DFT results

Formula	Symmetry	System	Functional	Remark	Result	experiment
tetragonal Al2Se2Te	I4_1md, #109	external pressure of 2 GPa	DD-r2SCANH	-	computed direct band gap 3.777 eV	-
tetragonal ordered NaBa0.5Sr0.5Bi	P-4m2, #115	-	LDA (VWN)	-	computed direct band gap 0.731 eV	-
tetragonal Mg2PbGeSb4	I-4, #82	-	hybrid DFT (HSE06)	-	computed direct band gap 0.571 eV; m_h* (harmonic average over directions) 0.117 m_0	-
orthorhombic ordered In0.25Ga0.5Al0.25As	Pmm2, #25	-	M08-HX	-	computed direct band gap 3.750 eV	-
AgSnGaF6	P312	-3% biaxial strain in the (11-20) plane	DFT-PBEsol	-	computed direct band gap 2.488 eV	-
alpha-quartz GeO2	-	+3% isotropic strain within the (0001) plane	DD-RSH-CAM	-	computed direct band gap 8.058 eV	unstrained GeO2 (hexagonal, quartz type, P3121): band gap 6.6 eV
trigonal MgHg2Zn3S6	P3m1, #156	-	hybrid DFT (HSE06)	-	computed direct band gap 1.853 eV	-
monoclinic Pb3Hg2Se3Te2	Cm, #8	same cell size and shape as Cd3Hg2Se3Te2	DFT (r2SCAN)	-	computed direct band gap 1.154 eV	-
monoclinic ordered Sc0.5In0.25Al0.25N	P2/m, #10	-	DD-r2SCANH	-	computed direct band gap 2.851 eV	-
Pb2HfO4	P42/mbc	on the lattice of Sn2HfO4	r2SCANh	-	computed direct band gap 3.219 eV	-
trigonal ordered Zr0.5Ti0.5S2	P-3m1, #164	-1.5% isotropic strain within the (0001) plane	r2SCAN+rVV10	-	computed direct band gap 0.717 eV	-
Cu2SnS3	Imm2	at 6 GPa	hybrid DFT (HSE06)	doubtful	computed direct band gap 0.746 eV	-